First-principles data

With HSE, we obtain for intermetallic AgCu (R3̄m) (+1.5% uniaxial strain along [0001]) a N(E) within ~0.2 eV of EF of 0.229 states/eV per atom and an average electron speed at the Fermi level of 15.45 10⁵ m/s. Calculations on niobium ditelluride (Fmm2) with r2SCAN+D3(BJ) yield a N(E) within ~0.2 eV of EF of 0.924 states/eV per atom and an average electron speed at the Fermi level of 2.603 10⁵ m/s. With r²SCAN, we obtain for In6Ga2N (Fm-3m) (remark: doubtful) a N(E) within ~0.2 eV of EF of 0.286 states/eV per atom. Calculations on the scandium bismuth selenide Sc₄BiSe₃ (Pmmm) with HLE17 yield a N(E) within ~0.2 eV of EF of 0.710 states/eV per atom. Calculations on Ta3VRh2 (Fmm2) with DFT-LDA yield a N(E) within ~0.2 eV of EF of 0.857 states/eV per atom. With GGA-PBEsol, we obtain for MnFe3Co3 (Fmm2) (+1.2% uniaxial strain along [010]) a N(E) within ~0.2 eV of EF of 1.160 states/eV per atom, a spin polarization near the Fermi level of -19.45 %, a maximum local spin moment of 2.595 μB, an elastic strain energy of 1.245 meV per atom and an axial stress under uniaxial loading (tensile positive) of 3.447 GPa. With r2SCAN+rVV10, we obtain for the iron silicide Fe₅Si (C2/m) (no spin) a N(E) within ~0.2 eV of EF of 1.499 states/eV per atom. With r²SCAN, we obtain for Fe2CoMn3 (P2/m) (remark: not the ground state; doubtful) a N(E) within ~0.2 eV of EF of 1.373 states/eV per atom. With r2SCAN+rVV10, we obtain for the titanium bismuth antimonide Ti₂BiSb₃ (Fmm2) (+1% biaxial strain in the (001) plane) a N(E) within ~0.2 eV of EF of 0.304 states/eV per atom. With r²SCAN, we obtain for intermetallic TiCo₄Al₃ (P4/mmm) (+2.4% biaxial strain in the (110) plane, other dimensions held) (remark: doubtful: the average over energy may be far from the value at the Fermi level itself, and can even change the other way) a N(E) within ~0.2 eV of EF of 0.604 states/eV per atom. Calculations on the niobium telluride Nb₅Te₄ (I4/m) with WC yield a N(E) within ~0.2 eV of EF of 0.615 states/eV per atom. Calculations on Ir5Pt3 (I-4m2) with GGA-PBEsol yield a N(E) within ~0.2 eV of EF of 1.270 states/eV per atom.